Simulation summary

- LaNiGe [I41md], on the lattice of LaIrGe: r²SCAN resistivity from phonons at 300 K (in the basal plane) 130.7 μΩ cm, resistivity from phonons at 300 K (along c) 206.3 μΩ cm, electron-phonon coupling constant λ 0.996, electrons' mean free path at 300 K 1.790 nm